Calculated properties

compound & case & method & remark & change in apparent activation energy relative to the clean surface, both measured from the gas phase [eV] \\
\hline
H2O* → OH* + H* on EtCp-precovered Ir(211) (1.6 EtCp/nm²) & periodic surface cell of 1.82 square nanometres & RPBE//rev-vdW-DF2 & the clean surface's cell may differ in width & -0.02 \\
reaction RhCl(CO)2* → RhCl(CO)* + CO* on Si-terminated MnP-type RhSi(011) (axes b < a < c) precovered with 7.6 I per nm² & periodic surface cell of 1.58 square nanometres & r²SCAN+rVV10//rev-vdW-DF2 & the same calculation in rev-vdW-DF2 missed its lab check on clean surfaces' barriers; the layer rearranges into a higher form than its reference, and a lower one may exist; it binds differently on the clean surface & 3.29 \\